adsorbate-free In2O3(111) in the bixbyite structure, surface In atom (bonded to 5 O, and to Cl of the adsorbate; 1.0 Å below the adsorbate-free surface's top heavy atom; one of 2 alike) beside reacted TaCl5 (split into Cl4Ta (on In and O) and Cl (on In)), adsorption density 0.56 nm⁻² | r2SCAN ΔSCF on r2SCAN+rVV10 geometries (remark: its lab check passed, but had no case like this; its calibration, in a metal, may not carry over; other products may be lower) | In 3d5/2 core-level binding energy (CLBE, from the surface's pre-adsorption vacuum level, aligned to one measured peak): 449.47 eV